Simulation summary

Task: estimate the PBE0-D3(BJ)//ωB97X-D3(BJ) result for gas-phase negative ion formation via e⁻ + OsF₅ → OsF₄⁻ + F (remark: not checked against measurements).
Answer: minimum energy thermochemically required for the reaction at 0 K -0.70 eV

Task: estimate the r2SCAN-D4//ωB97X-D3(BJ) result for the gas-phase dissociative electron attachment e⁻ + HfCpBr3 → HfCpBr2⁻ + Br (remark: not checked against measurements; a ground state's spin is unsure).
Answer: minimum energy thermochemically required for the reaction at 0 K 3.60 eV

Q: What does ωB97M-V//ωB97X-D3(BJ) give for the gas-phase dissociative ionization e⁻ + TaCl4(OEt) → TaCl4 + OEt⁺ (rearranged) + 2 e⁻ (remark: not checked against measurements)?
A: The minimum energy thermochemically required for the reaction at 0 K is 10.25 eV.

Q: What does ωB97M-V//ωB97X-D3(BJ) give for the gas-phase dissociative electron attachment e⁻ + AsH2(NHtBu) → AsH(NHtBu) + H⁻ (remark: not checked against measurements)?
A: The minimum energy thermochemically required for the reaction at 0 K is 2.07 eV.

Q: What does r2SCAN-D4//ωB97X-D3(BJ) give for the gas-phase ion-pair formation e⁻ + GeHI2 → GeHI⁺ + I⁻ + e⁻ (remark: not checked against measurements)?
A: The minimum energy thermochemically required for the reaction at 0 K is 7.43 eV.

Q: What does B2GP-PLYP-D3(BJ)//ωB97X-D3(BJ) give for the gas-phase dissociative ionization e⁻ + CF3CF=CHF → CHFCFCF2 + F⁺ + 2 e⁻ (parent molecule: (Z)-1,2,3,3,3-pentafluoropropene) (remark: this method's mean absolute error is over its lab check's limit)?
A: The minimum energy thermochemically required for the reaction at 0 K is 22.36 eV.

Q: What does B2GP-PLYP-D3(BJ)//ωB97X-D3(BJ) give for the gas-phase DEA reaction FeI₂(CO)₃ + e⁻ → FeI(CO)₃ + I⁻ (remark: not checked against measurements; a ground state's spin is unsure)?
A: The minimum energy thermochemically required for the reaction at 0 K is -2.04 eV.

Q: What does B2GP-PLYP-D3(BJ)//ωB97X-D3(BJ) give for the gas-phase dissociative ionization e⁻ + ZrHF2 → ZrHF⁺ + F + 2 e⁻ (remark: not checked against measurements)?
A: The minimum energy thermochemically required for the reaction at 0 K is 13.99 eV.